monoclinic Ge3Ni2Pt2Si in Pm
functional: PBE
density of states within about 0.2 eV of the Fermi level: 0.326 states/eV per atom

rhombohedral BaF4Sr in R-3m
functional: GW (G₀W₀@PBE)
calculated smallest direct gap: 9.884 eV

monoclinic O8ScTa2Y in C2
functional: r2SCAN
volume: 11.6 Å³ per atom

rock-salt ClK in Fm-3m
functional: LDA
hole mass (harmonic mean over directions): 1.345 m_e

trigonal Mo2S3Se in P3m1, +1.2% [11-20]/[0001] shear strain
functional: PET-OMAD-S+D3(BJ) (machine-learned potential)
remark: without LO-TO splitting
highest zone-center phonon frequency: 461 cm⁻¹

monoclinic Bi3Ge in Cm
functional: AM05
remark: doubtful
mean Fermi velocity: 9.063 10⁵ m/s

rhombohedral Al2CS in R3m, -2% biaxial strain parallel to (0001)
functional: PBEsol
volume: 14.9 Å³ per atom

Zn3CTe in Pmmm
functional: PET-MAD-S 1.6 (machine-learned potential)
volume: 17.3 Å³ per atom